We ran HSE06 hybrid DFT on an interstitial Zn atom in BN (F4̄3m) (μ_i = μ_i(pure element) for every species) (remark: a lower state may be missing; the guest may have taken a host atom's site; not converged with the cell's size; not checked against measurements) and found that its formation energy with Fermi level in mid gap is 14.19 eV and its most stable charge with Fermi level in mid gap is 0.00 e.
When the reaction HCOOH* → HCO* + OH* on Mo(110) precovered with 2.3 acac per nm² (1.75 nm² cell, acac: acetylacetonate) is calculated with harmonic transition-state theory on RPBE//rev-vdW-DF2 (remark: the layer has a lower arrangement that the search missed; the reactant is unbound in this method, so this means little), the log10 of the forward rate constant in s⁻¹ (200 °C) is 6.2, the log10 of the forward rate constant in s⁻¹ (300 °C) is 7.4 and the log10 of the forward rate constant in s⁻¹ (400 °C) is 8.2.
We ran r2SCAN meta-GGA on rock-salt AlN co-doped with 16.7 at.% Be and 16.7 at.% Ti (cation basis) (relaxed lattice parameters and positions (zero stress), one Al₃₂Be₈Ti₈N₄₈ SQS, no configurational averaging) (remark: the same calculation in r2SCAN+rVV10 missed its lab check) and found that its energy relative to the wurtzite phase is 261.0 meV per formula unit.
We ran LDA on r²SCAN+rVV10 geometries on an unsupported (001) nanosheet comprising 6 cationic layers of orthorhombic Pca21-Hf₀.₅Zr₀.₅O₂ (polar axis c, Hf and Zr in alternate planes, 1×2 cell, with 2 × (OH⁻ added on the positive face and H⁺ added on the negative face), doped with 1 La for Hf and 1 F for O per 53 Å² cell, dopants in the outermost cation layer at the polarization's negative face) (remark: not checked against measurements; sensitive to the arrangement of H) and found that its change on doping in the vacuum-level step (polarization's positive face minus polarization's negative face) is -0.01 eV.
We ran ωB97M-V/SMD//B3LYP-D4 with 12 explicit outer waters on Br⁻ binding to [CuBr(H₂O)₄]⁺ in water (giving [CuBr₂(H₂O)₃] + H₂O) (remark: this method missed its lab check; the method's mean absolute error on like measurements is 2.5 log units) and found that its log10 of the binding constant at 25 °C is 0.5 and its standard Gibbs energy of reaction at 25 °C is -2.9 kJ/mol.
When interstitial O in amorphous In-Zn oxide (In:Zn = 1:3) (at a site where it rests at charge 0 as a peroxide ion, with O bonded to Zn at 1.98 Å, Zn at 2.00 Å, and O bonded to Zn at 1.99 Å, In at 2.14 Å) is calculated with r2SCAN meta-GGA (remark: a learned potential made the glass; not checked against measurements, and a related check on crystals missed; a single hole may be bound too weakly; one site in one model; includes a lasting rearrangement of the glass), the transition level below conduction band (0/-1) is 0.22 eV, the transition level below conduction band (-1/-2) is 0.67 eV, the transition level above valence band (0/-1) is 0.79 eV and the transition level above valence band (-1/-2) is 0.35 eV.
We ran DFT (PBEsol) on the band of the Si-N stretch of NH2 bonded to Si (2 modes per cell) at the reacting site after the step N-H* + HfCl4 → N-HfCl3* + HCl on Si(100)-(2×1):H,NH₂ (one of each per dimer, NH₂ at the same end of every dimer in a row) (simulation cell of 1.2 nm²) (remark: not checked against measurements; the product may have lower forms; rough, from few k-points) and found that its infrared intensity (per cell, summed over both in-plane directions) is 13 km/mol.
We ran r2SCAN meta-GGA on a Zn atom (bonded to 4 O at 1.95 to 2.05 Å) in amorphous oxide of Ga and Zn in the atomic ratio 1:2 (quenched sample no. 4, free of defects) (remark: such values missed their lab check; a learned potential made the glass) and found that its quadrupole coupling C_Q of ⁶⁷Zn is 25.0 MHz and its field-gradient asymmetry η is 0.15.
When a C atom (bonded to 3 H and O; one of 4 alike) of intact adsorbed Zr(OMe)4 on hydroxylated α-Al₂O₃(0001) (15.3 bridging OH/nm²) (adsorbed at an areal density of 0.73/nm²) is calculated with HSE06 ΔSCF on r²SCAN+rVV10 geometries (remark: not checked against measurements), the core-level C 1s binding-energy shift (relative to C bonded to 3 H and O in gaseous Zr(OMe)4) is -1.82 eV.
When the band of the O-H stretch of hydrogen-bonded OH bonded to Si (the higher in wavenumber of 2 such; one mode per cell) at the reacting site after the step O-H* + SiMe3(OEt) → O-SiMe2(OEt)* + CH4 on (101)-oriented alpha-cristobalite SiO₂ with 4.9 Q3 Si-OH surface sites per nm² (simulation cell of 1.6 nm²) is calculated with DFT (PBEsol) (remark: the product may have lower forms), the mean length of the stretching bonds is 0.987 Å.
When an N atom (bonded to 3 H, and to Al of the surface; donating 3 H bonds to F) of intact adsorbed NH3 on AlN (0001) face with adsorbed fluorine (F/top-layer Al atomic ratio = 0.75) (adsorbed at an areal density of 1.00/nm²) is calculated with HSE06 ΔSCF on r²SCAN+rVV10 geometries (remark: not checked against measurements; the slab has an unscreened polarization field; a bond of the surface opens), the core-level N 1s binding-energy shift (relative to N bonded to 3 H in gaseous NH3) is 1.01 eV.
When CdTe (F4̄3m) (stretched equally in all directions within (111), thickness unconstrained) is calculated with HSE06 on r²SCAN geometries (remark: past the first instability in r2SCAN; on a coarse k-mesh that may miss the band edges), the band gap (at r2SCAN's highest stress) is 1.07 eV.
When an O atom (bonded to H and C, and to Hf of the surface) of intact adsorbed tBuOH on amorphous HfO₂ surface with OH at an areal density of 6.7 nm⁻² (adsorbed at an areal density of 0.84/nm²) is calculated with HSE06 ΔSCF on r²SCAN+rVV10 geometries (remark: its lab check passed, but had no case like this; one small patch, and a learned potential made the glass), the core-level O 1s binding energy (from the vacuum level of the adsorbate-free surface, calibrated to one measured line) is 537.99 eV and the core-level O 1s binding-energy shift (relative to the substrate's own line) is 3.64 eV.
When a surface Ru atom (bonded to O and 9 Ru, and to Pt of the adsorbate; 1.1 Å below the adsorbate-free surface's top heavy atom; one of 3 alike) beside intact adsorbed Pt(MeCp)Me3 on (0001) face of ruthenium with 25% of its hcp hollows filled by oxygen in a 2×2 superstructure (adsorbed at an areal density of 0.99/nm²) is calculated with r²SCAN+rVV10 (remark: partly dissociated, with a bond stretched by over 18%), the bond length Ru-O is 2.04 Å, the shortest bond length Ru-Ru is 2.52 Å, the longest bond length Ru-Ru is 2.88 Å and the bond length Ru-Pt (to the adsorbate) is 2.75 Å.
When N at a vacancy of Cu near Cu on Al's site in Cu2Al3 (P-3m1) (replacing one 1a Al atom) is calculated with r2SCAN meta-GGA (remark: not checked against measurements; may depend on the cell's size), the formation energy relative to that of interstitial N next to a vacancy of Al, vacancy on the 1a Al site is -1.24 eV.
When the gas-phase DEA reaction TaFCl₄ + e⁻ → TaCl₄⁻ + F is calculated with CCSD(T)//ωB97X-D3(BJ) (remark: not checked against measurements; a ground state's spin is unsure), the thermochemical threshold energy at 0 K is 3.54 eV.
We ran binary-encounter-Bethe (BEB) theory on Hartree-Fock orbitals with an ωB97M-V threshold on gaseous SnCl4(NCMe) (name: (acetonitrile)tetrachlorotin) (remark: this method missed its lab check) and found that its peak total electron-impact ionization cross section is 21.3 Å².
When the reactant complex of the gas-phase ligand exchange WH2Cp2 + AlI3 → WHCp2I + AlHI2 (spin multiplicity 1) is calculated with PW6B95-D3(BJ)//ωB97X-D3(BJ) (remark: not checked against measurements), the enthalpy at 298 K relative to the separated reactants is -153.4 kJ/mol.
When a (001)-oriented ferroelectric PbZr₀.₅Ti₀.₅O₃ film (P4mm) sandwiched between short-circuited cobalt-terminated CoAl(001) electrodes (16 cation planes thick, ending in (Zr,Ti)O2 below and PbO above, ordered alloy, CsCl-type CoAl strained to fit the film, abrupt single-domain model, polarized away from the top interface) is calculated with LDA on r²SCAN+rVV10 geometries (remark: not checked against measurements; sensitive to spin; a band edge is near the Fermi level in r2SCAN+rVV10, so carriers may spill into the film), the out-of-plane electric field in the film (negative if it opposes the polarization) is -4.0 MV/cm.
We ran r²SCAN+rVV10 on Ba-doped m-Hf₀.₂₅Zr₀.₇₅O₂ (P21/c), 3.12 cat% Ba, with 1.56% compensating O vacancies (relaxed lattice parameters and positions (zero stress), one Zr₂₄Hf₇BaO₆₃ SQS, no configurational averaging) and found that its mean Bader charge of Ba is 1.54 e, its mean Bader charge of Zr is 2.67 e, its mean Bader charge of Hf is 2.72 e and its mean Bader charge of O is -1.35 e.
When a Ti atom (in C11H19O2Ti; bonded to 2 O and 5 C, and to O of the surface) of the adsorbed product of the step O-Ti(C5Me5)(OMe)2* + H2O → O-Ti(C5Me5)(OH)(OMe)* + MeOH (earlier: Ti(C5Me5)(OMe)3 binds at O-H and loses OMe as MeOH) on hydroxylated anatase TiO₂(001) slab with 4.7 terminally bound OH per nm² of surface (adsorbed at an areal density of 0.78/nm²) is calculated with r²SCAN on r²SCAN+rVV10 geometries (remark: the real surface's full reconstruction is left out; the product may have lower forms), the Bader charge of Ti (ground state) is 2.09 e, the Bader charge of Ti (with the core hole, counting its charge) is 1.83 e and the adsorbate's gain of Bader electrons with the core hole (which overstates the charge transfer) is 0.33.
We ran RPBE//r²SCAN+rVV10 on the reaction AlCl* + 2 F* → Al vacancy + AlF2Cl(g) at a top Al atom (originally bonded to 6 F) on six-coordinate site of α-AlF₃(011̄2) (cell area 1.92 nm²) (remark: not checked against measurements) and found that its desorption energy of the etch product is 3.10 eV.
We ran RPBE on Zn at the Σ9 (114)[1-10] symmetric tilt grain boundary in fcc Rh (one solute atom per 1.23 nm²) (remark: the same calculation in r2SCAN missed its lab check) and found that its segregation energy from a substitutional site in bulk Rh (negative if bound) (most stable site) is -0.29 eV.
When an O vacancy near the interface of Al2O3 on As-terminated In0.5Ga0.5As(001) (3.6 Å into the amorphous Al2O3 from interface 2, the lower As-terminated (001) face of In0.5Ga0.5As against Al2O3, at a site bonded to 3 Al) is calculated with HSE06 hybrid DFT (remark: one site in one model), the net spin moment (charge state +2) is 0.00 μB and the shortest distance across the vacancy, Al-Al (charge state +2) is 3.40 Å.